First-principles data

## MnPbMg2O6 [R3, #146], neutral Va_Mg (site 2 of 2), periodic cell with 40 atoms
LDA+U results
net spin moment of the cell: 10 μB
largest spin moment on one atom: 2.936 μB

## SnMnNa2Se4 [P-4, #81], neutral Cu_i, periodic cell with 32 atoms
r2SCAN+rVV10 results
remark: doubtful
net spin moment of the cell: 0.333 μB
largest spin moment on one atom: 4.384 μB

## Ga5NbSe9 [P1, #1], large pair separation
AM05 results
net spin moment of the cell: 4 μB
largest spin moment on one atom: 1.456 μB

## ordered CsBr0.6I0.4 [C2/m, #12], neutral Va_Br (5-fold site), periodic cell with 30 atoms
PBEsol results
remark: doubtful: the moment doesn't fit the electron count, so bands are partly filled on this k-mesh
net spin moment of the cell: 0.750 μB
largest spin moment on one atom: 0.023 μB

## chalcopyrite MgSiP2, Zr_Mg, 1/10 substitution
SOGGA results
net spin moment of the cell: 1.925 μB
largest spin moment on one atom: 0.717 μB

## Ga3AlSe3S [P63mc], Ge substituting for Al, 1 in 6
rVV10 results
remark: doubtful
net spin moment of the cell: 0.250 μB
largest spin moment on one atom: 0.039 μB

## Sn2Sr3O7 [Cmcm, #63], C_O (site 1 of 4), 1/14 substitution
PBEsol results
net spin moment of the cell: 2 μB
largest spin moment on one atom: 1.169 μB

## InScY2N4 [Cmmm, #65], neutral Va_In, periodic cell with 32 atoms
PBEsol results
remark: doubtful: the moment doesn't fit the electron count, so bands are partly filled on this k-mesh
net spin moment of the cell: 1.684 μB
largest spin moment on one atom: 0.193 μB

## InGa3Al2N6 [P31m], C substituting for N (next to 1 Al and 3 Ga), 1 in 18
PBEsol results
remark: doubtful: the moment doesn't fit the electron count, so bands are partly filled on this k-mesh
net spin moment of the cell: 0.852 μB
largest spin moment on one atom: 0.240 μB

## KH [Fm-3m, #225], neutral Va_K, periodic cell with 32 atoms
r2SCAN results
net spin moment of the cell: 0.999 μB
largest spin moment on one atom: 0.052 μB

## wurtzite-stannite Cu2MgSiS4, W_Mg, 1/4 substitution
PBEsol results
net spin moment of the cell: 2 μB
largest spin moment on one atom: 0.825 μB

## SiSSe [C2/m, #12], As_S, dopant: As, 10%
TASK results
net spin moment of the cell: 0.998 μB
largest spin moment on one atom: 0.412 μB

## SnH2F2 [P21, #4], In_Sn, 1/6 substitution
LDA results
net spin moment of the cell: 1 μB

## Al2InScN4 [Pmm2, #25], Cd_Al (site 1 of 2), 1/8 substitution
r2SCAN results
remark: doubtful
net spin moment of the cell: 0.407 μB
largest spin moment on one atom: 0.064 μB

## Bi3InSe6 [Cm], Hf substituting for Bi (site 1 of 3), 1 in 9
r2SCAN-L results
remark: doubtful
net spin moment of the cell: 0.996 μB

## Ta2NbVO10 [Amm2], Mo substituting for Ta (site 1 of 2), 1 in 4
r2SCAN results
net spin moment of the cell: 1 μB
largest spin moment on one atom: 0.250 μB

## double perovskite Ca3TeO6, As_O (site 2 of 3), 1/24 substitution
PBEsol results
net spin moment of the cell: 1 μB
largest spin moment on one atom: 0.378 μB

## ScGe2TaO8 [I-4m2, #119], neutral Va_Ge (site 1 of 2), periodic cell with 24 atoms
HLE17 results
net spin moment of the cell: 3.999 μB

## Ni, Sb_Ni, 1/27 substitution
LDA results
remark: doubtful
net spin moment of the cell: 13.12 μB

## Ca2TeCl2 [P-3m1, #164], Sb_Te, 1/6 substitution
PBEsol+SOC results
remark: doubtful: the moment doesn't fit the electron count, so bands are partly filled on this k-mesh
net spin moment of the cell: 0.666 μB
largest spin moment on one atom: 0.169 μB
largest orbital moment on one atom, in size: 0.037 μB

## CuTa2O6 [Immm], Al substituting for Cu (site 2 of 2), 1 in 4
PBEsol results
net spin moment of the cell: 2 μB
largest spin moment on one atom: 0.476 μB

## VBa2PO7 [Cm, #8], neutral Ba_i, periodic cell with 33 atoms
r2SCAN results
net spin moment of the cell: 2 μB
largest spin moment on one atom: 0.725 μB

## ZnCaRb2F6 [Fm-3m, #225], S_F, 1/24 substitution
PBEsol results
net spin moment of the cell: 1 μB
largest spin moment on one atom: 0.534 μB

## Sr2MnGe2OS6 [P-421m], In substituting for Ge, 1 in 8
r2SCAN+rVV10 results
remark: not the ground state
net spin moment of the cell: 19 μB
largest spin moment on one atom: 4.238 μB